the bond scission of adsorbed ZnCl2 that gives ZnCl* and Cl* on tungsten (110) was studied in harmonic transition-state theory on rev-vdW-DF2 (remark: this method missed its lab check on barriers; no saddle was found on the path; a reactant or product has no intact minimum), where its log₁₀(k_−1/s⁻¹), reverse step, per site with θ = 1 for each reacting adsorbate, T = 300 °C equals 6.3.
Within GGA-PBEsol, the bcc Mo(110) / D513 Pd2Al3(11-20) junction (listed from the bottom up, matched at 11:2 surface cells, strained by up to 0.6%, each crystal's close-packed rows turned from the last one's by 8°) (remark: the same calculation in r2SCAN missed its lab check; an idealized interface) is found to have a work of adhesion between lower molybdenum and upper Pd2Al3 of 3.44 J m⁻².
Interstitial Zn in zinc-blende BP (space group F-43m) (in the growth that favours it most, with chemical potentials relative to the elements of 0 eV for Zn) was studied in r2SCAN with HSE06 band edges (remark: a lower state may be missing; not checked against measurements), where its formation energy E_f of the defect with charge +2 for a Fermi level at the top of the valence band equals 4.20 eV, its formation energy E_f of the defect with charge +1 for a Fermi level at the top of the valence band equals 5.76 eV and its formation energy ΔEf with the Fermi level at the center of the bandgap equals 6.17 eV.
Within rev-vdW-DF2, adsorbed MoHO2Cl on Mo(110) is found to have a shortest adsorbate-surface Mo-Mo bond length of 2.47 Å, a shortest H–Mo bond length between adsorbate and surface of 1.97 Å, a shortest O–Mo bond length between adsorbate and surface of 2.10 Å, a d_Mo–Cl of the adsorbed species of 2.30 Å, a d_Mo–H of the adsorbed species of 1.93 Å and a longest molybdenum-oxygen bond length in the adsorbate of 2.22 Å.
the gas-phase dissociative ionization e⁻ + MoO(OMe) → MoO + OCH3⁺ (rearranged) + 2 e⁻ was studied in B2GP-PLYP-D3(BJ)//ωB97X-D3(BJ) (remark: not checked against measurements), where its thermochemical threshold Eth(0 K) equals 11.82 eV.
Within HISS, O interstitial near the amorphous Al2O3/amorphous InGaZn4O7 interface (1.4 Å into the amorphous Al2O3 from interface 2, bonded to 2 Al + 1 In at charge +1, bonded to 2 Al + 1 In at charge -2) (remark: one site in one model; the defect moves or rebonds away from this site; the same calculation in HSE06 missed its lab check) is found to have a +1/0 CTL referenced to the VBM of amorphous InGaZn4O7 of 1.30 eV.
Within harmonic transition-state theory on r2SCAN+rVV10//rev-vdW-DF2, the reaction Co(iPr-amd)* + H* → Co* + HiPr-amd* on Co(0001) (HiPr-amd: N,N'-diisopropylacetamidine, iPr-amd: N,N'-diisopropylacetamidinate) (remark: the same calculation in rev-vdW-DF2 missed its lab check on barriers; its magnetic state may differ from rev-vdW-DF2's; the saddle is only one stage's, and another may be higher; DFT didn't follow the whole path) is found to have a log10 of the forward reaction rate per site in s⁻¹ at unit coverages and 200 °C of -5.4, a log10 of the forward reaction rate per site in s⁻¹ at unit coverages and 300 °C of -2.1, a log10 of the forward reaction rate per site in s⁻¹ at unit coverages and 400 °C of 0.2 and a log₁₀(k_−1/s⁻¹), reverse step, per site with θ = 1 for each reacting adsorbate, T = 300 °C of 6.2.
AbA/BaB/AcA/CaC-stacked 4-layer MoS2 (sites lettered from the bottom, anions in capitals) was studied in optB86b-vdW (remark: not checked against measurements), where its in-plane lattice constant held at the single-layer value equals 3.161 Å, its per-interface interlayer cohesive energy equals 25.30 meV Å⁻², its Δφ (electrostatic potential in vacuum, above minus below) equals -59.2 mV and its vertical electric polarisation P_2D (upwards taken as positive) equals -0.524 pC/m.
A Hf substitutional on As in As2Se3 (space group C2/m, No. 12) (on the 4i site with 6 Se neighbours at a mean 2.68 Å, with the pure elements as reservoirs) was studied in r2SCAN+rVV10 with HSE06 band edges (remark: not checked against measurements), where its formation energy ΔEf with the Fermi level at the center of the bandgap equals -3.85 eV and its equilibrium charge state for a mid-gap Fermi level equals 1 e.
An O atom (bonded to Mo) of intact adsorbed MoO2Cl2 on clean monoclinic HfO2(-111) slab (coverage 0.76 per nm²) was studied in r2SCAN+rVV10, where its O–Mo bond length equals 1.67 Å and its vertical distance above the highest heavy atom of the adsorbate-free surface equals 2.8 Å.
Within r2SCAN-D4/SMD//B3LYP-D4, the aqueous cleavage of the Si-O bond of Si(CH3)3-OSi(OH)3 (a cluster model of a silylated oxide or low-k film) by HO2⁻ (keeping its O-O bond) (3 further explicit waters, etchant at 1 mol/L, associative path) (remark: this method missed its lab check) is found to have a ΔGRC relative to isolated reactants (T = 25 °C) of -20.4 kJ/mol, a Gibbs free energy change for forming the intermediate adduct from the separated reactants at 25 °C of 51.4 kJ/mol, a free energy of the second transition state (Si–O bond breaking) relative to the isolated reactants at 25 °C of 61.6 kJ/mol and a relative Gibbs energy of the post-reaction complex (25 °C, separated reactants as zero) of -2.4 kJ/mol.
a-InGaZnO (In:Ga:Zn = 1:1:2) with one O atom replaced by N (at an O site originally bonded to Zn at 1.98 Å, In at 2.11 Å, Zn at 2.13 Å, In at 2.21 Å) was studied in HSE (remark: a learned potential made the glass; not checked against measurements, and a related check on crystals missed; a single hole may be bound too weakly; one site in one model), where its defect correlation energy U_eff equals -0.36 eV.
Within r2SCAN + T-matrix and Boltzmann transport, the O vacancy in β-Ga2O3 (threefold (two octahedral Ga neighbors) O site, charge +2, no free-carrier scattering, 1e20 defects/cm³, averaged over directions) (remark: this method missed its lab check on dopants that give free carriers; the defect's scattering is probably a little low; a lower structure may have been missed; this charge state may not be the stable one) is found to have a phonon heat conductivity at a temperature of 200 K of 18.2 W/m-K, a phonon heat conductivity at a temperature of 400 K of 10.0 W/m-K and a phonon heat conductivity at a temperature of 600 K of 7.06 W/m-K.
Within LAK ΔSCF on r2SCAN geometries, a Ga atom (neighbours O at 1.83, 1.83, 1.86 and 1.88 Å; nearest metal Ga at 2.97 Å; 3.51 Å from the defect) at interstitial H (charge +1; as a hydroxyl; nearest metals In at 2.6 Å, Zn at 2.6 Å, Ga at 2.7 Å, In at 2.8 Å and Zn at 2.8 Å) in a-InGaZnO4 at a low density of 5.24 g/cm³ (remark: not checked against measurements; a learned potential made the glass; without the cell's charged background, about 0.2 eV higher per unit of positive charge) is found to have a gallium 2p core-level binding energy minus its mean value in the film without defects of 0.15 eV.
A Mg substitutional on Hf in ordered Hf0.5Zr0.5O2 (space group Pc, No. 7) (net spin 1 μB at charge -1 and 0 μB at charge -2) was studied in r²SCAN (remark: one charge is never the lowest (negative U); the host also self-traps holes; such energies were too low in their lab check), where its vertical hole photoionization energy of the defect in charge state -1 equals 1.58 eV.
Within rev-vdW-DF2, HfCp(NMe2)3 adsorbed on bare Ta(110) (coverage 0.81 per nm², intact) (remark: the same calculation in r2SCAN+rVV10 missed its lab check) is found to have an adsorbate binding energy Eb (more negative = stronger binding) of -2.58 eV.